Computed values

Ni2AgCu5 in C2/m, No. 12 by r²SCAN -> distance from copper to the closest atom in its first coordination shell 2.467 Å, first-shell Cu bond distance (max.) 2.679 Å
CuBS2 in P21, No. 4 by HSE06 -> distance from copper to the closest atom in its first coordination shell 2.295 Å, first-shell Cu bond distance (max.) 2.791 Å